Within GGA-PBE, the bcc iron(110) surface (4.0 Å slab) is found to have a mean distance to the nearest neighbour of 2.435 Å, a distance between the film's outermost nuclei of 1.977 Å and a shortest distance between two atoms of 2.435 Å.